Calculated properties

According to LAK with a full core hole on r2SCAN geometries, an O atom (neighbours Zn at 1.86 Å (which has 4 O), Zn at 1.89 Å (4 O), Zn at 1.89 Å (4 O)) in amorphous oxide with a metal composition of In:Ga:Zn = 1:3:6 (quenched sample no. 7, free of defects, convolved with a 1 eV broadening function, energies calibrated on the observed peak of ZnO) (remark: not checked against measurements; a learned potential made the glass) has a peak cross-section of the O K-edge absorption (1st of 4 peaks) of 0.75 Mb, a peak cross-section of the O K-edge absorption (2nd of 4 peaks) of 0.94 Mb, a peak cross-section of the O K-edge absorption (3rd of 4 peaks) of 0.48 Mb and a peak cross-section of the O K-edge absorption (4th of 4 peaks) of 0.44 Mb.

At the r2SCAN with half a core hole level, an O atom (neighbours Ga at 1.86 Å (which has 4 O), Ga at 1.90 Å (4 O), Zn at 2.10 Å (4 O)) in non-crystalline InGaZnO$_4$ formed by cooling at 270 kelvin per picosecond (quenched sample no. 8, free of defects, convolved with a 1 eV broadening function, energies calibrated on the observed peak of ZnO) (remark: not checked against measurements; a learned potential made the glass) shows a peak cross-section of the O K-edge absorption (1st of 2 peaks) of 0.98 Mb and a peak cross-section of the O K-edge absorption (2nd of 2 peaks) of 1.39 Mb.

At the r2SCAN with a full core hole level, an O atom (neighbours Ga at 1.96 Å (which has 5 O), In at 2.10 Å (6 O), In at 2.28 Å (6 O), In at 2.37 Å (6 O)) in amorphous In-Ga-Zn oxide (In:Ga:Zn = 2:3:1) (defect-free, quenched sample 3, 1 eV broadening, energy scale calibrated to ZnO's measured peak) (remark: not checked against measurements; a learned potential made the glass) shows a peak cross-section of the O K-edge absorption (1st of 3 peaks) of 1.01 Mb, a peak cross-section of the O K-edge absorption (2nd of 3 peaks) of 0.84 Mb and a peak cross-section of the O K-edge absorption (3rd of 3 peaks) of 0.92 Mb.

According to LAK with a full core hole on r2SCAN geometries, an O atom (neighbours Ga at 1.84 Å (which has 4 O), Zn at 1.92 Å (4 O), In at 2.26 Å (5 O)) in amorphous oxide with a metal composition of In:Ga:Zn = 1:4:1 (quenched sample no. 5, free of defects, convolved with a 1 eV broadening function, energies calibrated on the observed peak of ZnO) (remark: not checked against measurements; a learned potential made the glass) has a peak cross-section of the O K-edge absorption (1st of 4 peaks) of 0.98 Mb, a peak cross-section of the O K-edge absorption (2nd of 4 peaks) of 0.97 Mb, a peak cross-section of the O K-edge absorption (3rd of 4 peaks) of 0.71 Mb and a peak cross-section of the O K-edge absorption (4th of 4 peaks) of 0.46 Mb.

According to r2SCAN with a full core hole, an O atom (neighbours Ga at 1.86 Å (which has 5 O), Zn at 2.01 Å (5 O), In at 2.13 Å (6 O)) in amorphous oxide with a metal composition of In:Ga:Zn = 3:2:1 (quenched sample no. 2, free of defects, convolved with a 1 eV broadening function, energies calibrated on the observed peak of ZnO) (remark: not checked against measurements; a learned potential made the glass) has a peak cross-section of the O K-edge absorption (1st of 4 peaks) of 0.81 Mb, a peak cross-section of the O K-edge absorption (2nd of 4 peaks) of 0.86 Mb, a peak cross-section of the O K-edge absorption (3rd of 4 peaks) of 0.92 Mb and a peak cross-section of the O K-edge absorption (4th of 4 peaks) of 0.37 Mb.